DFT results

| Crystal | Space group | Case | Method | Remark | Result |
|---|---|---|---|---|---|
| reaction Hf(CH3NCH2)(N(CH3)2)2(Cp)* → Hf(N(CH3)2)2(Cp)* + CH3NCH2* on Si-terminated HfSi(210) (axes b < c < a) | - | - | harmonic transition-state theory on r²SCAN+rVV10//rev-vdW-DF2 | the same calculation in rev-vdW-DF2 missed its lab check on barriers; no saddle was found on the path | 200 °C forward rate constant, log10(k/s⁻¹) 10.2; 300 °C forward rate constant, log10(k/s⁻¹) 11.0; 400 °C forward rate constant, log10(k/s⁻¹) 11.5; log10 of the backward rate constant in site⁻¹ s⁻¹ at 300 °C and unit coverages 2.7 |
| gas-phase oxidative addition Ir(hfac)(CO) + SiH2Cl2 → IrH(SiHCl2)(hfac)(CO) | - | hfac: hexafluoroacetylacetonate | ωB97X-D3(BJ) | - | Si–H distance in the product (broken bond) 2.40 angstrom; MBO of the broken Si–H bond in the product 0.12; new Ir–Si bond length in the product 2.26 angstrom; Mayer's bond order for the new iridium-silicon bond in the reaction product 1.08; new Ir–H bond length in the product 1.57 angstrom; Mayer's bond order for the new iridium-hydrogen bond in the reaction product 0.84 |
| oxidation of the Ge–Si bond in the SiGe cluster model GeH(OH)2-SiH3 by H2SO5 in aqueous solution | - | microsolvated by 3 additional waters, 1 M etchant with its components preassociated, oxidation via a stepwise route | ωB97M-V/C-PCM//B3LYP-D4 | this method missed its lab check; the change with temperature is unreliable; ωB97M-V's barriers for Ge and SiGe are far above those from measured etch rates | log10 of the Eyring rate constant per bond (s⁻¹) at 80 °C and 1 M preassociated etchant -0.5; log10 of the Eyring rate constant per bond (s⁻¹) at 130 °C and 1 M preassociated etchant -0.1 |
| amorphous indium gallium zinc oxide with an atomic ratio of In:Ga:Zn = 1:3:2 | - | O atom (neighbours Ga at 1.85 Å (which has 4 O), Ga at 1.89 Å (4 O), Ga at 1.98 Å (5 O), In at 2.49 Å (6 O); 2.43 Å from the defect) at an O vacancy (charge +2; the missing O was bonded to 1 In, 2 Ga and 1 Zn; nearest metals In at 2.0 Å, Ga at 2.3 Å, Zn at 2.4 Å, Ga at 2.4 Å and In at 2.7 Å) | r²SCAN with a full core hole | such values missed their lab check; a learned potential made the glass; includes a lasting rearrangement of the glass | E_onset(with defect) − E_onset(without defect) for the same atom's O K-edge absorption 0.39 eV; defect-induced shift of the same atom's O K-edge absorption centroid -0.46 eV |
| non-crystalline In-Ga oxide of metal composition In:Ga = 1:2 | - | Ga atom (bonded to 4 O at 1.81 to 1.93 Å), defect-free quenched configuration #8 | LAK on r²SCAN geometries | such values missed their lab check; a learned potential made the glass | gallium-71 quadrupolar coupling C_Q -26.8 MHz |
| CH3OH adsorbed on Ru(0001) precovered with 1.9 (MeCp) per nm² | - | 1.59 nm² cell | rev-vdW-DF2 | this method missed its lab check on clean surfaces; the clean surface's cell may differ in width | adsorption energy relative to that on the clean surface (positive = destabilized) 0.18 eV |
| alpha-Al2O3 | R-3c, No. 167 | lead incorporated on the aluminum sublattice, ground-state configuration in each charge state | DD-r²SCAN | not checked against measurements | lowest of the three principal elastic dipole components, charge +1, Fermi level pinned to the VBM (positive = lattice dilation) 19.8 eV; median eigenvalue of P_ij for q = +1 and E_F = E_v (positive = lattice expansion) 19.8 eV; largest elastic dipole eigenvalue at charge +1, Fermi energy at the valence-band maximum (positive if the lattice expands) 23.0 eV |
| non-crystalline Ga-Zn oxide of metal composition Ga:Zn = 1:2 | - | O atom (bonded to 1 Ga and 3 Zn; 3.11 Å from the defect) at an O vacancy holding one H (charge -1; as H on metal; the missing O was bonded to 4 Zn; nearest metals Zn at 1.8 Å, Zn at 1.8 Å, Zn at 2.0 Å, Zn at 2.2 Å and Ga at 3.1 Å) | r2SCAN | not checked against measurements; a learned potential made the glass; it may ionize in a larger cell; metals trap two of the electrons, and in HSE06 such forms are almost never as stable as charge +1; without the cell's charged background, about 0.2 eV higher per unit of positive charge; with the core hole its sign may differ | initial-state O 1s core-level shift (CLS) from the mean O binding energy in the defect-free film 0.02 eV; initial-state O 1s core-level shift (CLS) from the same atom's binding energy in the pristine structure -0.29 eV |